DFT results

Task: estimate the r2SCAN result for a Ga dangling bond (backed by two As and one O) with an added S near the Al2O3/cation-terminated In0.5Ga0.5As(001) interface (0.4 Å into the In0.5Ga0.5As from interface 1, the upper cation-terminated (001) face of In0.5Ga0.5As against Al2O3) (remark: one site in one model; shallow levels aren't counted; a lower structure may be missing; the passivant also bonds to other atoms).
Answer: stable charge with the Fermi level at the VBM of In0.5Ga0.5As 1 e and stable charge with the Fermi level at the CBM of In0.5Ga0.5As -1 e